According to r²SCAN+rVV10//rev-vdW-DF2, H2* on PhEt-covered Ru(0001) (1.3 PhEt nm⁻²) (1.59 nm² cell, PhEt: ethylbenzene) (remark: the same calculation in rev-vdW-DF2 missed its lab check on clean surfaces; it may split as it lands; the clean surface's cell may differ in width) has a weakening of adsorption relative to the clean surface (positive if weaker) of 0.03 eV.